Computed values

compound; system; theory; remark; result
N on O's site near the interface of amorphous SiO2 on amorphous InGaZnO4 (model 2); 1.5 Å into the amorphous InGaZnO4 from interface 1; HISS; "one site in one model; one charge is only metastable; the glass itself may hold the carrier; the same calculation in HSE06 missed its lab check"; defect level (0/-1) above E_V of a-InGaZnO4 3.58 eV
interstitial H near the a-Al2O3/a-InGaZnO4 interface; host a-Al2O3, depth from interface 2: 0.1 Å, bonded neighbors: 1 O at q = +1, 1 Ga at q = -1; HISS; "one site in one model; one charge is only metastable; the H stays a proton, with its electrons on the stack's own atoms; its depth differs with its charge; the same calculation in HSE06 missed its lab check"; defect level (+1/0) above E_V of a-InGaZnO4 5.90 eV